Computed values

Si: silicon with 1 Cu, 1 Si and 2 H added, in charge state +1, structure 6ae9c5 / PBEsol / E − E_initial: -0.77 eV